Computed values

With HSE06, we obtain for the (100) surface plane of TiNbMo₅ (space group Fmm2, no. 42) (7.9 Å thin film) a work function of 3.7 eV.
With PBEsol+DMFT, we obtain for a (001) surface slab of RbTiSe₂ (approximately 8 Å thick, indexed in the ordered unit cell, with Te on the outermost Se sites) a calculated band gap of 0.0 eV.
Calculations on SrCaCr2O8 (space group I-4m2) with HSEsol yield a calculated band gap of 3.9 eV.
Calculations on a neutral N vacancy in Ga₂AlBN₄ (space group P-42m, no. 111) (supercell of 32 atoms) with HSE12s yield a calculated widest gap near the Fermi level of 2.890 eV, a calculated gap between filled and empty levels of 1.029 eV, a net spin moment of the cell of 1 μB and a largest spin moment on one atom of 0.162 μB.
Calculations on a neutral Co-on-Al antisite in Fe2CoAl4 (space group I4/mmm) (28-atom cell, from the pure elements) with r²SCAN+rVV10 (remark: doubtful: it includes the strain energy of another functional's geometry) yield a defect formation energy of 0.6 eV.
With BEEF-vdW, we obtain for Co substituting for Ti in alpha-Ti (space group P63/mmc) (1 in 36) a substitution energy of 0.3 eV.
With HSE06, we obtain for a substitutional Nb impurity at the Sc site in ScRhIn₅ (space group P4/mmm, no. 123) (sublattice concentration 1/4) (remark: doubtful: it includes the strain energy of another functional's geometry) a substitution energy of 2.1 eV.
Calculations on a neutral Hf vacancy in a sheet of HfZrNbS₆ (supercell of 36 atoms) with HSE06 yield a density of states within about 0.4 eV of the Fermi level of 0.002 states/eV per atom.
Calculations on a sheet of Nb2Sn3S7Se3 (space group Cm) (2 layers) with r²SCAN+D3(BJ) yield a cleavage energy of 0.3 J/m².
Calculations on the (11-20) surface of Cd2SnS2Se (space group P3m1) (9.9 Å film) with HSE06 yield an ionization potential of 4.9 eV.
With r2SCAN, we obtain for the (0001) surface of hexagonal LaH3O3 (space group P63/m) (9.5 Å film) a surface energy of 0.7 J/m².
Calculations on the (010) surface plane of RbLiCd₃O₄ (space group Cm, no. 8) (7.3 Å thin film) with HSE06 yield an ionization potential of 5.4 eV.
With r²SCAN+SOC, we obtain for SrCuPtGe₂ (space group I-4m2, no. 119) a volume of 19 Å³ per atom.
With SG4, we obtain for a substitutional Mo impurity at the W site (next to 7 Ta and 7 W) in Ta₇W₅ (space group Cmmm, no. 65) (sublattice concentration 1/10) a density of states within about 0.4 eV of the Fermi level of 0.826 states/eV per atom.
With PBEsol, we obtain for AgCuGa₂Se₄ (space group I-4, no. 82) a bulk modulus of 66 GPa.
With PBEsol, we obtain for a substitutional Ni impurity at the Co site in Rh₂CoSb (space group I4/mmm, no. 139) (sublattice concentration 1/8) a density of states within about 0.4 eV of the Fermi level of 0.828 states/eV per atom, a spin polarisation near the Fermi level of -39.93 %, a net spin moment of the cell of 15.02 μB and a largest spin moment on one atom of 1.637 μB.
With PBEsol, we obtain for the (10-11) surface plane of In₂Te₃ (space group R-3c, no. 167) (9.2 Å thin film) an electron affinity of 4.9 eV.
Calculations on Ag substituting for In in Mg7In (space group C2/m) (1 in 4) with PBEsol yield a substitution energy of 0.1 eV.
Calculations on a substitutional Pb impurity at the Si site (site 5 of 6) in Si₃GeSn₂ (space group P3m1, no. 156) (sublattice concentration 1/18) with optB86b-vdW yield a density of states within about 0.4 eV of the Fermi level of 0.202 states/eV per atom.
With PBEsol, we obtain for Pb₄SSe₂Te (space group P4/mmm, no. 123) a lowest optical phonon at the zone centre (negative if imaginary) of -42.98 cm⁻¹.
Calculations on the (100) surface of HfTi4MoN6 (space group C2/m) (13.6 Å film) with PBEsol yield a surface energy of 2.7 J/m².
Calculations on the (101) surface of Pd4Bi3 (space group I4/mmm) (10.4 Å film) with PBEsol yield a work function of 4.4 eV.
With HLE17, we obtain for Au₃Ag₃In₂ (space group P3m1, no. 156) (remark: doubtful) a density of states within about 0.2 eV of the Fermi level of 0.307 states/eV per atom.
Calculations on the (010) surface plane of GaAlAsSb (space group Cm, no. 8) (10.6 Å thin film) with r2SCAN yield a surface energy of 0.4 J/m².
Calculations on Sr₂Al₂O₅ (space group Ima2, no. 46) with N12 yield a mean electron mass of 0.46 electron masses.
With PET-OMAD-S (machine-learned potential), we obtain for a neutral C vacancy (next to 1 Hf and 5 Nb) in HfNb₅C₄ (space group P-1, no. 2) (30-atom supercell, elemental reference states) a defect formation energy of 2.4 eV.
Calculations on NaAg₃ZrSe₃S (space group R3m, no. 160) with GAM yield an energy of formation of -0.6 eV per atom.
Calculations on the (10-10) surface plane of DyAgSn (space group P6₃mc, no. 186) (4.1 Å thin film) with PBEsol yield a surface energy of 1.2 J/m².
With PET-MAD-S 1.6 (machine-learned potential), we obtain for RhPt₅Pd₄ (space group P4/mmm, no. 123) a lowest optical phonon at the zone centre (negative if imaginary) of 29.97 cm⁻¹.
Calculations on a substitutional Si impurity at the Te site (3-fold site) in GeBi₂Te₄ (space group R-3m, no. 166) (Si doping level: 6.25%) with optB88-vdW yield a net spin moment of the cell of 0.004 μB and a largest spin moment on one atom of 0.001 μB.
With OFR2, we obtain for a neutral Zr-on-Pt antisite (next to 4 Mg and 4 Zr) in Mg₂ZrPt₃ (space group P-3m1, no. 164) (supercell of 36 atoms) a density of states within about 0.4 eV of the Fermi level of 0.582 states/eV per atom.
With r²SCAN+D3(BJ)-ATM, we obtain for a substitutional As impurity at the P site in SrTiP₂O₈ (space group C2/c, no. 15) (sublattice concentration 1/8) (remark: doubtful: it includes the strain energy of another functional's geometry) a substitution energy of 4.2 eV.